First-principles data

crystal & space group & system & method & ionization potential (IP) [eV] \\
\hline
Ge3Si & P63mc & (10-10) surface, 6.8 Å film, hydrogen-capped & WC & 4.51 \\
antifluorite Mg$_{2}$Sn & #225 & (111) surface plane, thickness t = 11.7 Å & optB88-vdW & 3.09 \\
In3Al2P3As2 & Cm & (010) surface, 8.2 Å film & HSE06@PBE & 5.68 \\
AuBr & P42/ncm & sheet, 2 layers & HSE06@PBE & 5.76 \\